We ran r²SCAN on orthorhombic Cu<sub>4</sub>HfSi<sub>4</sub>Zr<sub>2</sub> [Immm] and found that its calculated electronic band gap is 0.00 eV.
We ran HSE on Hg3ZrSe2Cl6 [P-3m1] and found that its calculated electronic band gap is 3.89 eV.
We ran r2SCAN shifted to the HSE06 gap on tetragonal H<sub>4</sub>Na<sub>2</sub>Pt [I4/mmm] and found that its refractive index perpendicular to the c axis at 589 nm is 1.96 and its c-axis refractive index at 589 nm is 2.01.
When monoclinic Br<sub>8</sub>PaPbTl<sub>2</sub> [P2/m] is calculated with r2SCAN+rVV10, the Tl 6s electron count per atom (filled states) is 2.0, the DOS-weighted average of E − E<sub>VBM</sub> over occupied Tl 6s states is -4.70 eV, the Tl 6p electron count per atom (filled states) is 0.8, the Pb 6s electron count per atom (filled states) is 2.0, the DOS-weighted average of E − E<sub>VBM</sub> over occupied Pb 6s states is -8.01 eV and the Pb 6p electron count per atom (filled states) is 1.3.
When rock salt BrK is calculated with HSE, the calculated smallest direct gap is 5.68 eV, the calculated band gap in the presence of spin-orbit coupling is 5.51 eV and the calculated smallest direct gap including spin–orbit coupling (SOC) is 5.51 eV. When it is measured, the band gap is 7.6 eV and the band gap is 7.4 eV.
We ran r²SCAN on rhombohedral LiO<sub>8</sub>Ru<sub>2</sub>Tl [R-3] and found that its Ru spin moment magnitude (with SOC) is 0.39 μ_B and its net spin magnetic moment including spin–orbit interaction is 1.99 μB per formula unit.
When orthorhombic Hf<sub>3</sub>Ti<sub>2</sub>Zn [Cmmm] is calculated with r²SCAN, the V<sub>zz</sub>(Ti) is 0.44 ×10²¹ V/m², the asymmetry parameter of the electric field gradient at Ti is 0.31, the Ti quadrupolar coupling constant C<sub>Q</sub> (absolute value) is 2.65 MHz, the frequency of the uppermost Ti NQR line is 0.562 MHz, the V<sub>zz</sub>(Zn) is 2.28 ×10²¹ V/m² and the asymmetry parameter of the electric field gradient at Zn is 0.83.
We ran r²SCAN on Pd2PtZn [P4/mmm] and found that its 450 nm reflectance is 61 %, its 550 nm reflectance is 64 %, its 633 nm reflectance is 65 % and its 650 nm reflectance is 65 %.
When NaTlSr2Cl6 [R3] is calculated with r2SCAN+rVV10, the m<sub>h</sub>* (ab plane) is 7.3 mₑ and the hole effective mass along c is 3.8 mₑ.
We ran r²SCAN on Er(IO3)3 [P21/c] and found that its m<sub>h</sub>* at 13° from [10−1] is 6.5 mₑ, its m<sub>h</sub>* at 24° from [101] is 12 mₑ and its hole effective mass along b is 13 mₑ.
When Zr2As2TeS [Imm2] is calculated with HSE, the calculated band gap in the presence of spin-orbit coupling is 0.00 eV.
When tetragonal AgAl<sub>6</sub>Ba [P4/mmm] is calculated with r²SCAN, the V/N is 21.5 A^3/atom.